Computed values

| Crystal | Space group | Theory | Result |
|---|---|---|---|
| B2 CuPd | - | r2SCAN | density of states within about 0.4 eV of the Fermi energy 1.055 states/eV per atom; Voigt–Reuss–Hill shear modulus 50.24 GPa; Young's modulus (Voigt–Reuss–Hill average) 137.5 GPa; elastic tensor component C11 196.9 GPa; elastic tensor component C12 162.2 GPa; elastic tensor component C44 98.73 GPa |
| V₆N | #162 | PBEsol | volume 12.1 Å3/atom |